First-principles data

| compound | space group | case | theory | remark | result |
|---|---|---|---|---|---|
| (010) 180° DW in polar Pca21-phase ZrO2 | - | with the tetragonal pattern reversed and the polar layers in register, which is locally Pbca, strained across the polar axis by 0% along a and -3% along b | HSE06 on r2SCAN+rVV10 geometries | not checked against measurements | DW energy -37.6 mJ/m²; energy barrier for rigid translation of the entire wall by one step, O crossing the cation plane 173.9 mJ/m² |
| two-atom system of uncharged Br and W in free space | - | lowest state found, V(r)/(Z_1Z_2e²/4πε_0r) | scalar-relativistic r2SCAN | not checked against measurements | φ(r = 0.8 Å) 0.0114; φ(r = 0.9 Å) 0.00792; φ(r = 1 Å) 0.00556 |
| Ge-O bond rupture in the SiGe-oxide model cluster GeF3-OSiH3 by the F⁻ anion in aqueous media | - | plus 3 explicit H2O, etchant conc. 1 M, proceeding associatively | PBE0-D3(BJ)/SMD//B3LYP-D4 | this method missed its lab check; no saddle was found, so a constrained structure stands in for it; in ωB97M-V/SMD it lies below a neighboring minimum, so is no barrier from that side | free energy of TS1 (Ge–O formation with H transfer) relative to the isolated reactants at 25 °C 41.7 kJ/mol |
| the transition state of the gas-phase reaction HfCpCl3 + SiH(OSiH3)3 → Hf(Si(OSiH3)3)Cl3 + CpH | - | singlet path; second reactant: a molecular model of a hydride; surface modeled: silica | ωB97X-D3(BJ) | another of the model's groups binds in the highest saddle, which may lie too low | absolute value of the imaginary frequency 69 cm-1; length of the extra hafnium-silicon bond connecting the two reaction partners 3.35 Å; Mayer bond order of the additional Hf–Si bond between the two reactants 0.19; length of the extra hafnium-hydrogen bond connecting the two reaction partners 2.16 Å; Mayer bond order of the additional Hf–H bond between the two reactants 0.24; Hirshfeld charge of the first reactant fragment 0.17 e |
| single Mn atom on free-standing graphene with an O-doped divacancy (4 rim C atoms replaced by O) | - | - | HSE06+rVV10 on r2SCAN+rVV10 geometries | not checked against measurements; assumes that the spin changes freely | E_b for penetration through the sheet, from the landing site 1.56 eV |
| the gas-phase dissociation Zr(NMe2)(OH)2 → Zr(OH)2 + NMe2 | - | - | PBE0-D3(BJ)//ωB97X-D3(BJ) | not checked against measurements; a ground state's spin is unsure | bond strength (BDE, 0 K) 3.93 eV |
| gaseous TeOF3 | - | name: trifluorooxotellurium | ωB97M-V//ωB97X-D3(BJ) | not checked against measurements; a ground state's spin is unsure | adiabatic IE 10.98 eV |
| amorphous HfO2 with 6.7 OH/nm² | - | reaction Ru(tmm)(CO)3 → Ru(tmm)(CO)2* + CO (Ru(tmm)(CO)3 = tricarbonyl(trimethylenemethane)ruthenium) at a full inhibitor layer of acetic acid (bound by AcOH + OH* → C2H3O2* + H2O; 6.7 per nm²), less one molecule per cell,, simulation cell cross-section 1.19 nm² | rev-vdW-DF2//r2SCAN+rVV10 | not checked against measurements; a surface atom is drawn up, over an unknown barrier; from a constrained structure, not a true saddle; one patch of a glass that a learned potential made | transition-state level, with the zero of energy at the separated reactants 4.25 eV; activation barrier relative to the adsorbed state 4.73 eV; ΔE_TS, inhibited minus uninhibited surface, each at its best site 3.36 eV |
| 4H-SiC | No. 186 | lithium substituting for carbon, 4H structure, lithium shifted off the quasicubic carbon site to an interstitial-like position next to the vacancy, charge state +3 | HSE06 | from a small supercell, whose images affect the defect strongly | Li self-force constant along the softest principal axis 7.5 eV/Å²; on-site IFC of Li (intermediate axis) 12.5 eV/Å²; on-site spring constant k_max of lithium in the direction of greatest stiffness 12.8 eV/Å² |
| SbCl3 adsorbed on hydroxylated α-Al2O3(0001), with 15.3 bridging OH per nm² | - | coverage 0.73 per nm², intact | r2SCAN+rVV10 | not checked against measurements | E_ads (negative for stable adsorption) -0.96 eV |
| gaseous AsH2(OH)⁻ | - | doublet, anion of: hydroxyarsine | ωB97X-D3(BJ) | more diffuse functions might bind the anion more; the ion is at best metastable | As Hirshfeld charge -0.37 e; Hirshfeld atomic charge of each terminal H bound to the As centre -0.07 e; total Hirshfeld charge on the hydroxido ligand -0.48 e; net Hirshfeld spin population at the As site 0.68; integrated spin density per monoatomic H ligand of the central As (Hirshfeld partitioning) 0.03; unpaired spin population on the hydroxyl ligand from Hirshfeld analysis 0.27 |
| adlayer of atomic N on Mo/N-terminated β-Mo2N(001) | - | cell cross-section 1.08 nm^2 | rev-vdW-DF2 | the surface itself rearranges; a forced packing, past saturation | surface work function at 17.6 adsorbates/nm² 7.99 eV; Bader net charge per adsorbed species (mean) at 17.6/nm² -0.85 e |
| SiHCH3* → CH3* + SiH* on Si-terminated CoSi2(111) | - | - | optB88-vdW//rev-vdW-DF2 | the same calculation in rev-vdW-DF2 missed its lab check | transition-state energy relative to the adsorbed reactant 1.38 eV |
| regular hafnium-oxygen bond near the interface of amorphous HfO2 on amorphous SiO2 | - | 2.1 Å into the amorphous HfO2 from interface 1, total charge 0, reaction: Hf-O + HF → Hf-F + H-O | HSE06 | one path at one site in one model; the end is hardly a minimum; not checked against measurements | barrier height for the reverse reaction 0.02 eV; energy change of the reaction (products minus reactants) 1.15 eV |
| amorphous In-Ga-Zn oxide (In:Ga:Zn = 5:1:3) | - | H atom (of a hydroxyl; nearest O at 0.991 and 1.78 Å; its O has Zn at 2.00 Å (which has 3 O), Zn at 2.11 Å (4 O), Zn at 2.16 Å (5 O)) at interstitial H (charge -1; as a hydroxyl; nearest metals Zn at 2.3 Å, Zn at 2.6 Å, Zn at 2.6 Å, In at 2.7 Å and Ga at 3.0 Å) | HSE06 on r2SCAN geometries | such values missed their lab check, which had only other elements; a learned potential made the glass; it may ionize in a larger cell; metals trap two of the electrons, and in HSE06 such forms are almost never as stable as charge +1 | C_Q(²H) 0.222 MHz; EFG asymmetry parameter η 0.05 |
| clean Ru(0001) | - | reaction HfCp2Cl2 → C10H9Cl2Hf* + H* (by C-H scission; HfCp2Cl2 = dichlorobis(cyclopentadienyl)hafnium) at a full inhibitor layer of butanethiol (bound by BuSH → C4H9S* + ½ H2; 5.7 per nm²), less one molecule per cell,, cell footprint 1.57 nm², gas pressure set to 10 Pa | transition-state theory on r2SCAN+rVV10 | not checked against measurements; an unconfirmed saddle; with estimated vibrations | k_B T² d ln k/dT for the reaction from the adsorbed state at 250 °C 1.26 eV; log10(A / s⁻¹) for the reaction from the adsorbed state at 250 °C 12.2; lg(k/s⁻¹) for the reaction starting from the adsorbed state, 250 °C 0.1; log10 of the rate constant of the reverse reaction in s⁻¹ at 250 °C 9.1; log10 of the reactive sticking coefficient at 250 °C -12.8 |
| the first transition state in the aqueous cleavage of the Si-O bond of Si(OSiH3)2F-OSiH3 (a cluster model of SiO2) by water (helped by H2PO4⁻) | - | 3 further explicit waters, etchant at 1 mol/L, associative path; at this point: Si-O forms | ωB97M-V/SMD//B3LYP-D4 | - | WBI of the Si–O bond to the leaving group 0.69; IAO partial charge of the central Si 1.95 e; partial charge on the leaving oxygen from intrinsic atomic orbital analysis -1.00 e; Wiberg index for the partially formed Si-O bond 0.20 |
| In-Ga-Zn oxide (amorphous, 1:3:6 metal atomic ratio) | - | Zn atom (bonded to 4 O; 3.17 Å from the defect) at interstitial H (charge -1; as H on metal; nearest metals Zn at 1.6 Å, Zn at 1.6 Å, In at 2.7 Å, Zn at 3.1 Å and Zn at 3.2 Å) | LAK on r2SCAN geometries | such values missed their lab check; a learned potential made the glass; usually not the lowest form at this charge; includes a lasting rearrangement of the glass | C_Q (e²qQ/h) of ⁶⁷Zn 19.4 MHz |
| silanol-terminated SiO2 (α-cristobalite, (101) face) with 4.9 single ≡Si–OH sites per nm² | - | Al atom (bonded to 3 F, and to O of the surface) of intact adsorbed AlF3, surface coverage 0.61 nm⁻² | HSE06 ΔSCF on r2SCAN+rVV10 geometries | its lab check passed, but had no case like this; its calibration, in a metal, may not carry over | Al 2p3/2 XPS binding energy referred to the vacuum level of the surface before adsorption and calibrated to a single measured peak 81.21 eV |
| model native oxide of Mo: a-MoO3, 4.1 OH nm⁻² | - | bis(2,4-dimethylpentadienyl)ruthenium adsorbed, cell footprint 1.46 nm², gas pressure set to 10 Pa | transition-state theory on HSE06-D3(BJ)//r2SCAN+rVV10 | not checked against measurements; a structure isn't fully relaxed; includes a surface proton's move; its electronic state is in doubt; one patch of a glass that a learned potential made; with estimated vibrations | log₁₀ of the equilibrium fractional surface coverage of the undissociated molecule at 250 °C, reactions excluded -5.4 |
| low-density amorphous InGaZnO4 (5.24 g/cm³) | - | O atom (neighbours Zn at 2.07 Å (which has 4 O), Zn at 2.07 Å (4 O), In at 2.09 Å (4 O), In at 2.21 Å (5 O); 2.73 Å from the defect) at an O vacancy (charge +2; the missing O was bonded to 2 In, 1 Ga and 1 Zn; nearest metals Zn at 1.9 Å, Ga at 2.0 Å, In at 2.3 Å, In at 3.1 Å and In at 3.6 Å) | HSE06 ΔSCF on r2SCAN geometries | not checked against measurements; a learned potential made the glass; includes a lasting rearrangement of the glass; without the cell's charged background, about 0.2 eV higher per unit of positive charge | ΔBE(O 1s) relative to the O mean in the defect-free film -0.14 eV |
| Cd_i in a-SiN:H ([H] = 20 at.%) | - | average of the lowest-energy sites of the cells | HSE06 on r2SCAN geometries | not checked against measurements; the glass is a bond-switching model | E(2+/0) - E_VBM 2.11 eV |
| Si-H scission by HF2⁻ (aq., Si(GeH3)3-H cluster for SiGe) | - | plus 3 explicit H2O, etchant conc. 1 M, proceeding associatively | ωB97M-V/SMD//B3LYP-D4 | this method missed its lab check | effective activation Gibbs energy at 25 °C (maximum rise above the lowest preceding minimum, reactants included) 89.8 kJ/mol; log10 of the per-bond transition state theory rate in s⁻¹ at 25 °C in 1 M etchant -2.9; base-10 logarithm of the second-order rate constant per bond in L/(mol·s) from the Eyring equation at 25 °C and infinite dilution -2.9 |
| gaseous RhF(NH2) | - | name: amidofluororhodium | r2SCAN-D4//ωB97X-D3(BJ) | a ground state's spin is unsure | electronic energy difference E(doublet) − E(quartet) 0.13 eV |